Calculated properties

Task: estimate the transition-state theory on r²SCAN+rVV10 result for the reaction O-H* + Ru(EtCp)2 → O-Ru(EtCp)* + EtCpH (Ru(EtCp)2 = bis(ethylcyclopentadienyl)ruthenium) at a full inhibitor layer of acetic acid (bound by AcOH + OH* → C2H3O2* + H2O; 0.7 per nm²) on methylated a-SiO2 slab modeling SiOCH, bearing 2.8 Si-CH3 groups and 1.4 OH groups per nm² (10 Pa gas pressure, 1.45 nm² cell) (remark: not checked against measurements; one patch of a glass that a learned potential made; the slab may have a lower form; with estimated vibrations).
Answer: log10 of the rate constant of desorption of the gaseous product in s⁻¹ (250 °C) 5.4 and log10 of the reaction probability per collision (250 °C) -23.6